Calculated properties

compound	symmetry	case	method	remark	substitution energy E_sub [eV]
monoclinic Cd₅STe₄	Cm	selenium substituting for tellurium (SeTe) (site 4 of 4), 1 of 12 replaced	LDA	doubtful: it includes the strain energy of another functional's geometry	-0.34
hexagonal Pt₅In	P-62m	silver substituting for platinum (AgPt) (next to 2 In and 10 Pt), 1 of 30 replaced	r2SCAN	-	0.18
cubic Nb₆WAl	Pm-3	gallium substituting for aluminum (GaAl), 1 of 4 replaced	LDA	doubtful: it includes the strain energy of another functional's geometry	-0.14
orthorhombic MgCu₂SiSe₄	Pmn2₁	indium substituting for silicon (InSi), 1 of 4 replaced	LDA	doubtful: it includes the strain energy of another functional's geometry	0.28
hexagonal ZrAu₃Al₂	P6₃/mmc	platinum substituting for gold (PtAu) (11-fold site), 1 of 18 replaced	PBEsol	-	-1.10
CaSn2Br6	C2/m	Ag substituting for Sn, 1 in 6	rVV10	doubtful	1.73
SrCuPtGe2	I-4m2	Bi substituting for Ge, 1 in 10	optB88-vdW	doubtful: it includes the strain energy of another functional's geometry	0.18
Y2Pt9Sb	P4/mmm	Ti substituting for Y, 1 in 4	r2SCAN	-	0.73
rhombohedral Cu₁₇In₂	R-3m	lead substituting for indium (PbIn), 1 of 4 replaced	PBEsol	-	0.48
monoclinic Sc₄NS	C2/m	chlorine substituting for nitrogen (ClN), 1 of 6 replaced	LDA	doubtful: it includes the strain energy of another functional's geometry	1.71
rhombohedral Sc₄Ru₂GaSn	R-3m	cadmium substituting for gallium (CdGa), 1 of 4 replaced	PBEsol	-	0.86
orthorhombic scandium(III) sulfide	Fddd	selenium substituting for sulfur (SeS) (site 2 of 2), 1 of 24 replaced	AM05	doubtful: it includes the strain energy of another functional's geometry	0.33
TlPO4	Cmcm	Cd substituting for Tl, 1 in 6	r2SCAN	-	0.13
velikite (Cu₂HgSnS₄)	-	aluminum substituting for copper (AlCu), 1 of 8 replaced	r2SCAN	-	-0.04
Bi₂Sb₂Se₃Te₃	-	iodine substituting for selenium (ISe) (3-fold site) in a sheet, 1 of 6 replaced	r2SCAN	-	0.17
monoclinic ZrCoSi	P2₁/m	arsenic substituting for silicon (AsSi) (next to 3 Co and 6 Zr), 1 of 12 replaced	HSE06	doubtful: it includes the strain energy of another functional's geometry	-0.44
orthorhombic Au₇ZnIn₂Sb₂	Fmmm	platinum substituting for gold (PtAu) (6-fold site), 1 of 14 replaced	r²SCAN+rVV10	-	-0.73
hexagonal Ti₂NAs	P6₃/mmc	bismuth substituting for titanium (BiTi), 1 of 16 replaced	mBEEF	doubtful: it includes the strain energy of another functional's geometry	7.09
CuInTe2	I-42d	Al substituting for In, 1 in 8	r²SCAN+SOC	doubtful: it includes the strain energy of another functional's geometry	-0.16
tetragonal IrAl₃	P4₂/mnm	iron substituting for iridium (FeIr), 1 of 8 replaced	HSE06	-	2.65
3R-YCuO₂	-	titanium substituting for yttrium (TiY), 1 of 7 replaced	PET-OMat-S (machine-learned potential)	-	2.03
orthorhombic silica	P2₁2₁2₁	magnesium substituting for silicon (MgSi) (site 2 of 2), 1 of 16 replaced	HSE06	doubtful: it includes the strain energy of another functional's geometry	7.80
C15 TaCr₂	-	cadmium substituting for chromium (CdCr), 1 of 16 replaced	r2SCAN	-	2.03
orthorhombic TiNiP	Pnma	aluminum substituting for nickel (AlNi), 1 of 8 replaced	PBEsol	-	1.56
orthorhombic AgSe₂NbO₇	Cmcm	tellurium substituting for selenium (TeSe), 1 of 8 replaced	r²SCAN+D3(BJ)	-	-0.83
β-Nb2C	P-31m	Hf substituting for Nb, 1 in 18	r2SCAN	-	0.01
trigonal Cd₂SeTe	P3m1	chlorine substituting for tellurium (ClTe), 1 of 9 replaced	SevenNet-l3i5+D3(BJ) (machine-learned potential)	-	-0.93
TaPd2	Immm	Ga substituting for Pd, 1 in 18	r²SCAN-L	doubtful: it includes the strain energy of another functional's geometry	0.16
L10 VIr	P4/mmm	As substituting for V, 1 in 16	SG4	doubtful: it includes the strain energy of another functional's geometry	0.80
hexagonal niobium diboride	-	lanthanum substituting for niobium (LaNb), 1 of 8 replaced	r2SCAN	doubtful	3.44
SnGe2Si2	P-1	Al substituting for Sn, 1 in 6	PET-MAD-S 1.6 (machine-learned potential)	-	-0.06
cubic IrSn₂	Fm-3m	vanadium substituting for tin, 1 of 16 replaced	OFR2	doubtful: it includes the strain energy of another functional's geometry	-0.10